First-principles data

We ran r2SCAN+rVV10 on SiH3(NiPr2) on a free-standing graphene monolayer (not dissociated, surface concentration 0.77E14 cm-2) and found that its shortest nonbonded distance from adsorbate H to surface C is 2.76 Å.